molybdenum diboride (P6$_{3}$/mmc), +4.5% biaxial strain in the (11-20) plane / GGA-PBEsol / density of states within about 0.2 eV of the Fermi level 0.260 states/eV per atom / energy relative to the unstrained cell 77.99 meV/atom / mean in-plane stress, positive in tension 27.88 GPa
Ti2Ga (P63/mmc), +2% uniaxial strain along [11-20] / GGA-PBE / density of states within about 0.2 eV of the Fermi level 1.219 states/eV per atom / energy relative to the unstrained cell 3.127 meV/atom / uniaxial stress, positive in tension 3.178 GPa
WS2, sheet, +3% uniaxial strain along a shortest lattice vector / rSCAN / density of states within about 0.2 eV of the Fermi level 0.319 states/eV per atom
MoHfS$_{2}$Te$_{2}$ (P3m1), +1.6% biaxial strain in the (0001) plane / LDA / density of states within about 0.2 eV of the Fermi level 0.386 states/eV per atom
CoVHf$_{2}$ (P4/mmm) / r²SCAN / density of states within about 0.2 eV of the Fermi level 1.021 states/eV per atom / mean Fermi velocity 3.253 10⁵ m/s
Sn$_{3}$CGe$_{2}$ (I$\bar{4}$m2) / GGA-PBE / density of states within about 0.2 eV of the Fermi level 0.178 states/eV per atom
RuLuB (P$\bar{6}$2m), +2% biaxial strain in the (0001) plane / AM05 (remark: doubtful) / density of states within about 0.2 eV of the Fermi level 0.767 states/eV per atom
ThCr2Si2-type Co$_{2}$SrP$_{2}$ / TPSS / density of states within about 0.2 eV of the Fermi level 0.627 states/eV per atom / spin polarisation near the Fermi level 34.38 % / largest spin moment on one atom 0.400 μB